formula	symmetry	system	method	remark	result
transition state of the gas-phase protolysis Rh(EtCp)(CO)2 + N2H4 → Rh(NH2NH)(CO)2 + EtCpH	-	singlet path; EtCpH: 1-ethylcyclopentadiene	ωB97X-D3(BJ)	-	absolute value of the imaginary frequency 422 cm^-1; sum of Hirshfeld charges on the atoms of the first reactant 0.09 e
Si-O bond breaking by H2O in the water-solvated Si(OSiH₃)F₂-OSiH₃ cluster model of SiO₂	-	no further explicit waters, etchant at 1 mol/L, an alternative to the lowest path found, associative path	ωB97M-V/C-PCM//B3LYP-D4	this method missed its lab check	Gibbs free energy of activation ΔG‡ at 25 °C for the greatest climb from the reactants or any previously reached minimum 126.8 kJ/mol
near-interface In vacancy in Al₂O₃/In₀.₅Ga₀.₅As(110)	-	depth 7.0 Å in In₀.₅Ga₀.₅As from interface 2, the lower (110) In₀.₅Ga₀.₅As face in contact with Al₂O₃, bonded to 4 As	DFT-HSE06	one site in one model; the defect moves or rebonds away from this site; this method missed its lab check	thermodynamic charge-state transition energy (+1/-2) measured from the valence band top of amorphous Al₂O₃ 3.82 eV; separation between the amorphous Al₂O₃ conduction-band edge and the +1/-2 trap level, EC − Et 1.62 eV
wurtzite AlN	-	Na substituting for Al, net magnetization 3 μB (q = +1), 2 μB (q = 0)	DD-r2SCAN	the spin is unsure; such values missed their lab check	FWHM at 0 K of the luminescence from hole capture by a centre of charge 0 0.46 eV
amorphous InGaZnO_x (In/Ga/Zn molar ratio 3/1/2)	-	O atom (bonded to 1 Ga and 3 Zn; 3.26 Å from the defect) at an O vacancy holding two H (charge 0; as two H on metals; the missing O was bonded to 2 In, 1 Ga and 1 Zn; nearest metals In at 2.0 Å, In at 2.2 Å, Ga at 2.3 Å, Zn at 2.8 Å and Ga at 3.3 Å)	DFT-r2SCAN	such values missed their lab check; a learned potential made the glass; includes a lasting rearrangement of the glass	¹⁷O C_Q 1.54 MHz; ηQ 0.62
gaseous Al(SH)	-	name: (sulfanyl)aluminium	binary-encounter-Bethe (BEB) theory on G0W0 levels//ωB97X-D3(BJ)	not checked against measurements	electron-impact TICS at 70 eV 8.17 Å²; electron-impact TICS at 100 eV 7.36 Å²; electron-impact TICS at 200 eV 5.24 Å²; electron-impact TICS at 500 eV 2.83 Å²; electron-impact TICS at 1000 eV 1.66 Å²
SiO₂(101) (α-cristobalite, 4.9 single silanols/nm²)	-	reaction Zr-O-H* + InMe3 → Zr-O-InMe2* + CH4 (next cycle's ligand exchange; following O-H* + ZrCl4 → O-ZrCl3* + HCl and then O-ZrCl3* + H2O → O-ZrCl2(OH)* + HCl and then O-ZrCl2(OH)* + H2O → O-ZrCl(OH)2* + HCl and then O-ZrCl(OH)2* + H2O → O-Zr(OH)3* + HCl; the grafted Zr is bonded to one O and one OH of the surface), simulation cell of area 1.63 nm²	RPBE//r2SCAN+rVV10	r2SCAN+rVV10 missed its lab check on barriers	barrier height ΔE‡ referenced to the adsorbed reactant state 0.64 eV; ETS relative to the separated reactants 0.80 eV; largest energy rise from any state to any later state along the reaction coordinate, including product desorption 0.80 eV
substitutional Si on the C site near the SiO₂/4H-SiC(11̄00) interface	-	d = 0.2 Å from interface 2 into a-SiO₂, first shell 1 O / 3 Si	DFT-HSE06	one site in one model; one charge is only metastable; this method missed its lab check	thermodynamic charge-state transition energy (-1/-2) measured from the valence band top of amorphous SiO₂ 6.36 eV; separation between the amorphous SiO₂ conduction-band edge and the -1/-2 trap level, EC − Et 1.11 eV
wurtzite GaN	-	Mo interstitial, charge +1, spin 1/2, about C3v symmetry, nucleus: Mo with 6 N at 2.25 to 2.36 Å and 6 Ga at 2.30 to 2.69 Å, part of the defect and with the most spin	DD-PBE0 on HSE06 geometries	not checked against measurements	⁹⁵Mo quadrupolar coupling constant CQ -4.18 MHz
the gas-phase ligand exchange Cu(dmap)2 + BCl3 → Cu(dmap)Cl + BCl2OCH(CH2N(CH3)2)(CH3)	-	dmap: 1-dimethylamino-2-propoxide	transition-state theory with Eckart tunneling on PBE0-D3(BJ)//ωB97X-D3(BJ)	not checked against measurements; in ωB97M-V at 300 °C it's limited by collisions, so only an upper bound; overstated, as the saddle lies below the reactants	log10 of the bimolecular rate constant in cm³/(molecule·s) at 100 °C (high-pressure limit) -9.6; log10 of the bimolecular rate constant in cm³/(molecule·s) at 200 °C (high-pressure limit) -9.6; log10 of the bimolecular rate constant in cm³/(molecule·s) at 300 °C (high-pressure limit) -9.5; log10 of the bimolecular rate constant in cm³/(molecule·s) at 400 °C (high-pressure limit) -9.5
AlAs (F-43m) with S on 6.25% of the As sites (1.4×10²¹ cm⁻³)	-	periodic array of neutral dopants, at the undoped r2SCAN lattice, no spin-orbit coupling	LAK on r2SCAN geometries	not checked against measurements	no. of mobile electrons per dopant atom 1
otherwise hydrogen-terminated 4H-SiC(112̄0) surface	-	reaction SiCl3CH3(g) → SiCl2CH3* + Cl* (dissociative adsorption; SiCl2CH3 goes to the C atom and Cl to the Si atom) at two bonded surface atoms (bare Si and bare C), simulation cell of area 1.07 nm²	r2SCAN+rVV10	not checked against measurements	reactant Ead (negative for exothermic adsorption) -0.65 eV; ΔE_rxn (separated reactants → product) -1.43 eV
indium-doped Si₃Ge (P-4m2) containing 3.8×10²⁰ cm⁻³ of substitutional In_Ge (3.12% of that sublattice)	-	chemically ordered alloy, periodic neutral impurities, r2SCAN lattice of the undoped host	DFT-r2SCAN	not checked against measurements	mean lattice strain Δa/a on cell relaxation 0.126 %; c-axis lattice strain upon cell relaxation 0.192 %; stress-free strain perpendicular to c 0.093 %; linear lattice strain per unit dopant concentration 3.34 Å^3; theoretical band gap change due to dopant-induced lattice strain alone 0.003 eV
nitrogen at the [11̄0] tilt Σ3 (111) symmetric coincidence-site-lattice grain boundary in BCC Ta	-	1 solute atom per 0.76 nm²	RPBE	only its sign in r2SCAN was checked against measurements	ΔW_sep per solute atom (Rice-Wang), solute at the most stable site of either fracture surface, negative for embrittlement 0.33 eV
reaction Ni(dmap)2* → Ni(CH3N(CH3)CH2C(CH3)O)(dmap)* + H* on Ni/Si-terminated NiSi(010) (axes b < a < c)	-	dmap: 1-dimethylamino-2-propoxide	rev-vdW-DF2	a much lower path may exist	stretched C-H bond length in the TS geometry (bond breaking) 1.61 Å; TS imaginary mode frequency with a frozen slab (absolute value) 372 cm^-1; net adsorbate charge at the transition state from Bader analysis -0.94 e; ΔE_ZPE‡ for the forward reaction -0.18 eV
cubic BAs	F-43m	Au migration by the interstitial mechanism, path: the lowest for long-range travel, charge +1	DFT-r2SCAN	not checked against measurements	migration energy Em at ΔV/V0 = -1.5% (hydrostatic) 0.737 eV; migration energy Em at ΔV/V0 = +1.5% (hydrostatic) 0.606 eV; Em at -2% biaxial (001) in-plane strain, most favourable orientation 0.704 eV; Em at +2% biaxial (001) in-plane strain, most favourable orientation 0.475 eV; minimum hopping barrier among orientations at ε = -1% under uniaxial stress σ ∥ [110] 0.628 eV; minimum hopping barrier among orientations at ε = +1% under uniaxial stress σ ∥ [110] 0.630 eV